Within r2SCAN+rVV10, Ca3LaSe4 (#65) is found to have an electronic DOS at the Fermi energy of 0.26 per eV per atom. Within r2SCAN+rVV10, Fr3Te2Se2 (#2) is found to have an electronic DOS at the Fermi energy of 0.60 per eV per atom. Within r2SCAN, Ti8VGa2 (#71) is found to have an electronic DOS at the Fermi energy of 0.94 per eV per atom. Within r2SCAN+rVV10, Sr3LaTe4 (Cmmm) is found to have an electronic DOS at the Fermi energy of 0.31 per eV per atom.